Calculated properties

At the r²SCAN level, Mg₂Ni₅GeB₂ (P4/mbm) shows an unsigned quadrupole coupling constant (QCC) of Ge of 30.7 MHz, a highest Ge NQR frequency of 5.12 MHz, an electric field gradient Vzz at B of -0.49 ×10²¹ V/m², an asymmetry parameter η of the B EFG tensor of 0.45, an unsigned quadrupole coupling constant (QCC) of B of 0.479 MHz and a highest B NQR frequency of 0.247 MHz.